We ran r²SCAN+U+rVV10 on C6H18Mn2O16 (space group P-1) and found that its electron effective mass along an axis tilted 17 degrees from [101] is 5.4 m₀ and its m_e* at 4° from b is 14 m₀.
When Au4Bi2InSn (space group Imma) is calculated with r2SCAN, the theoretical energy band gap is 0.00 eV.
When CrH2LiO10P2V (space group P1) is calculated with r²SCAN+U, the magnetization M is 0.24 μB per atom.
We ran r2SCAN on Fe4IrTi5 (space group P4/mmm) and found that its real part of the relative permittivity at 633 nm is 3.9 and its ε_2 at 633 nm is 22.
When ClFeO (space group Pmmn) is calculated with r²SCAN+U+rVV10, the electron effective mass parallel to the layers is 1.9 m₀, the electron density-of-states effective mass is 7.8 m₀, the N_C (300 K) is 5.5e+20 per cm³, the splitting between the lowest CB and the next like-spin CB is 0.10 eV, the hole effective mass is 1.2 m₀ and the hole eff. mass (in-plane) is 0.91 m₀.
When Li2ScBr5 (space group Cm) is calculated with r²SCAN+SOC, the valence-band spin splitting is 34 meV, the k-linear spin-splitting coefficient of the valence band is 0.21 eV Å and the conduction-band spin splitting Δ_c is 22 meV.
When Fe4Ni15Zn (space group P4/mmm) is calculated with r2SCAN, the EFG tensor eigenvalue V_zz for Zn is 0.30 ×10²¹ V/m², the asymmetry parameter of the electric field gradient at Zn is 0.00, the Zn quadrupolar coupling magnitude is 0.896 MHz and the highest zero-field quadrupole resonance frequency of the Zn nuclei is 0.269 MHz.
When Rh3Zn2Sn (space group P-3m1) is calculated with r2SCAN, the electronic density of states at the Fermi level N(E_F) is 0.23 per eV per atom.
We ran r2SCAN on Au4GaSn (space group Cmc21) and found that its volume per atom is 19.5 Å^3/atom.
We ran r²SCAN shifted to the HSE06 gap on CdO6Rb2Se2 (space group R-3m) and found that its n(E ⊥ c) at 589 nm is 1.85 and its n (E ∥ c, λ = 589 nm) is 1.70.
When BrCdI2K (space group P2_1/m) is calculated with r²SCAN+rVV10, the average K Bader charge is 0.84 e, the average Cd Bader charge is 0.95 e, the average I Bader charge is -0.55 e and the average Br Bader charge is -0.70 e.
We ran r²SCAN+rVV10 on C13H13ClO5 (space group C2) and found that its nearest-neighbour bond length d(H–O) is 0.97 Å, its nearest-neighbour bond length d(C–H) is 1.08 Å, its nearest-neighbour bond length d(C–O) is 1.24 Å, its shortest C–C bond length is 1.34 Å and its nearest-neighbour bond length d(C–Cl) is 1.82 Å.
When Al3Sb3Ti4Zr6 (space group P-62m) is calculated with r2SCAN, the PDOS(E_F) of zirconium 4d orbitals per eV per atom of Zr is 0.59, the PDOS(E_F) of titanium 3d orbitals per eV per atom of Ti is 0.97, the PDOS(E_F) of aluminum 3p orbitals per eV per atom of Al is 0.085, the PDOS(E_F) of antimony 5s orbitals per eV per atom of Sb is 0.004 and the PDOS(E_F) of antimony 5p orbitals per eV per atom of Sb is 0.057.
When Co3RhS6 (space group R-3) is calculated with r2SCAN, the volume per atom is 15.5 Å^3/atom.
When Sr4IrPd (space group C2/c) is calculated with r2SCAN, the PDOS(E_F) of strontium 4d orbitals per eV per atom of Sr is 0.46, the PDOS(E_F) of iridium 5d orbitals per eV per atom of Ir is 0.22 and the PDOS(E_F) of palladium 4d orbitals per eV per atom of Pd is 0.088.
When Ba2NNiZn (space group P4/mmm) is calculated with r2SCAN, the EFG tensor eigenvalue V_zz for Ni is -2.15 ×10²¹ V/m², the asymmetry parameter of the electric field gradient at Ni is 0.00, the Ni quadrupolar coupling magnitude is 8.43 MHz, the highest zero-field quadrupole resonance frequency of the Ni nuclei is 4.21 MHz, the EFG tensor eigenvalue V_zz for Zn is -3.16 ×10²¹ V/m² and the asymmetry parameter of the electric field gradient at Zn is 0.00.
We ran r²SCAN+U on O12PuRb4U3 (space group C2/m) and found that its theoretical band gap in the presence of spin-orbit coupling is 1.16 eV.
We ran r²SCAN shifted to the HSE06 gap on FrCuGaF6 (space group Imma) and found that its direct optical absorption onset E_onset at 1 μm⁻¹ is 4.67 eV, its theoretical offset of the absorption onset above the band gap is 0.15 eV, its direct optical absorption onset E_onset at 10 μm⁻¹ is 6.20 eV, its direct absorption coefficient at 589 nm is 0.00 per μm and its limiting efficiency of a 0.5-micrometre-thick solar cell based on the direct absorption spectrum is 0.0 %.
When Ba3La3Se8Y (space group R-3m) is calculated with r²SCAN+rVV10, the EFG tensor eigenvalue V_zz for Ba is -5.67 ×10²¹ V/m², the asymmetry parameter of the electric field gradient at Ba is 0.10, the Ba quadrupolar coupling magnitude is 32.4 MHz, the highest zero-field quadrupole resonance frequency of the Ba nuclei is 16.2 MHz, the EFG tensor eigenvalue V_zz for La is -2.80 ×10²¹ V/m² and the asymmetry parameter of the electric field gradient at La is 0.81.
We ran r²SCAN+rVV10 on C2H5N3S2 (space group P21) and found that its E_form is -0.17 eV/atom.
When BaCaMn2O5 (space group P4/mmm) is calculated with r²SCAN+U shifted to the HSE06 gap, the n(E ⊥ c) at 589 nm is 2.32 and the n (E ∥ c, λ = 589 nm) is 2.13.
We ran r2SCAN on cubic perovskite CsEuF3 and found that its single-crystal elastic constant C11 is 102 GPa, its single-crystal elastic constant C12 is 17.9 GPa and its single-crystal elastic constant C44 is 12.5 GPa.
When As3BiS6 (space group P2_1/m) is calculated with HSE06, the theoretical energy band gap is 1.41 eV.
When CaCuGdSe2Te (space group Cmcm) is calculated with HSE06, the theoretical energy band gap is 1.43 eV.